First-principles data

r²SCAN+SOC run on WSeS in No. 164 finished: valence spin splitting = 0.00 meV, valence spin splitting coefficient α = 0.00 eV Å, conduction spin splitting = 0.00 meV, conduction spin splitting coefficient α = 0.00 eV Å
r²SCAN+SOC run on CaAg2SiSe4 in I222 finished: valence spin splitting = 0.00 meV, valence spin splitting coefficient α = 0.06 eV Å, conduction spin splitting = 0.00 meV
r²SCAN+SOC run on Mo3WSe4S4 in No. 187 finished: valence spin splitting = 440 meV, conduction spin splitting = 3 meV
r²SCAN+SOC run on TaNbO2N2 in C2/m finished: valence spin splitting = 0.00 meV, valence spin splitting coefficient α = 0.00 eV Å, conduction spin splitting = 0.00 meV, conduction spin splitting coefficient α = 0.00 eV Å
r²SCAN+SOC run on Sr(BF4)Br in Pmn21 finished: valence spin splitting = 0.00 meV, conduction spin splitting = 0.00 meV
r²SCAN+SOC run on berlinite (AlPO4) finished: valence spin splitting = 0.00 meV, conduction spin splitting = 0.00 meV
r²SCAN+SOC run on CdKAsO4 in No. 148 finished: valence spin splitting = 0.00 meV, valence spin splitting coefficient α = 0.00 eV Å, conduction spin splitting = 0.00 meV, conduction spin splitting coefficient α = 0.00 eV Å
r²SCAN+SOC run on Rh3V2MgSb3 in No. 9 finished: valence spin splitting = 15 meV, conduction spin splitting = 0.00 meV
r²SCAN+SOC run on RbK3Te2O6 in No. 150 finished: valence spin splitting = 0.00 meV, conduction spin splitting = 0.00 meV
r²SCAN+SOC run on BaGaBO3F2 in No. 176 finished: valence spin splitting = 0.00 meV, valence spin splitting coefficient α = 0.00 eV Å, conduction spin splitting = 0.00 meV, conduction spin splitting coefficient α = 0.00 eV Å
r²SCAN+SOC run on C12H21ClO3Sn2 in P-1 finished: valence spin splitting = 0.00 meV, valence spin splitting coefficient α = 0.00 eV Å, conduction spin splitting = 0.00 meV, conduction spin splitting coefficient α = 0.00 eV Å
r²SCAN+SOC run on SrK2F4 in No. 55 finished: valence spin splitting = 0.00 meV, valence spin splitting coefficient α = 0.00 eV Å, conduction spin splitting = 0.00 meV, conduction spin splitting coefficient α = 0.00 eV Å